Computed values

SCAN run on monoclinic Co1 Ir1 Sb2 Te2 in #4 (remark: doubtful: it includes the strain energy of another functional's geometry) finished: E_mix (ref. IrSbTe and CoSbTe, both P213) = 7.734 meV/atom
ωB97X run on rhombohedral Co1 Ir3 Sb4 Te4 in #146 (remark: doubtful: it includes the strain energy of another functional's geometry) finished: E_mix (ref. IrSbTe and CoSbTe, both P213) = 7.940 meV/atom